* Sn2GeSi (#115), -0.5% biaxial strain in the (001) plane: r²SCAN+rVV10 V/N 27.6 Å³ per atom
* Ga5Al3N8 (#8), -1.5% uniaxial strain along [001]: GLLB-SC hole conductivity effective mass (directional harmonic mean) 0.585 m0